Relaxed structures from a DFT study of the aqueous cleavage of the Ge-O bond of GeH2(SiH3)-OH (a cluster model of SiGe) by HF; 3 further explicit waters

They can include metastable forms and fragments. Learned potentials proposed many of the starting structures.

The reactants' complex (1 F, 1 Ge, 13 H, 4 O and 1 Si atoms, singlet), relaxed in B3LYP-D4 in a continuum of water:
20
pbc="F F F"
Si 1.471 1.604 -0.904
Ge 0.711 -0.175 -2.317
O -0.447 -1.244 -1.335
F 0.467 -2.591 0.393
O -1.206 0.972 2.066
O 0.886 -0.77 2.369
O -2.385 0.223 -0.261
H 2.383 2.481 -1.682
H 0.308 2.393 -0.431
H 2.199 1.04 0.259
H 1.796 -1.18 -2.732
H -0.117 0.284 -3.531
H -1.209 -0.719 -0.946
H 0.063 -1.993 -0.386
H -0.45 0.346 2.205
H -1.761 0.877 2.855
H 0.785 -1.451 1.667
H 1.708 -0.306 2.147
H -3.185 -0.286 -0.058
H -2.015 0.495 0.621

The products' complex (1 F, 1 Ge, 13 H, 4 O and 1 Si atoms, singlet), relaxed in B3LYP-D4 in a continuum of water:
20
pbc="F F F"
Si -1.61 -0.892 -1.073
Ge -0.232 0.32 -2.603
O 0.734 1.159 -0.333
F -0.911 -0.218 -4.243
O 2.176 -0.852 0.75
O 0.419 -0.957 2.853
O -0.721 1.404 2.012
H -2.474 -1.837 -1.825
H -0.764 -1.653 -0.123
H -2.468 0.055 -0.319
H -0.446 1.834 -2.734
H 1.227 -0.122 -2.784
H 1.361 0.469 0.017
H 1.283 1.933 -0.534
H 3.051 -0.62 1.095
H 1.602 -0.963 1.55
H -0.085 -0.142 2.611
H -0.212 -1.685 2.746
H -0.265 1.412 1.137
H -1.666 1.355 1.802

An intermediate (1 F, 1 Ge, 13 H, 4 O and 1 Si atoms, singlet), relaxed in B3LYP-D4 in a continuum of water:
20
pbc="F F F"
Si -1.062 1.613 -0.562
Ge -0.731 -0.627 -1.324
O -2.31 -1.151 0.451
F 0.555 -0.247 -2.672
O 1.709 0.339 1.417
O 2.753 0.261 -1.151
O -0.511 -0.923 2.458
H -2.273 2.162 -1.224
H -1.253 1.659 0.906
H 0.11 2.443 -0.938
H 0.146 -1.619 -0.556
H -1.789 -1.263 -2.234
H 1.686 1.279 1.651
H -1.717 -1.143 1.251
H 2.046 0.316 0.488
H 2.032 0.113 -1.801
H -2.61 -2.068 0.361
H 3.127 1.124 -1.384
H -0.191 -1.764 2.818
H 0.283 -0.503 2.044
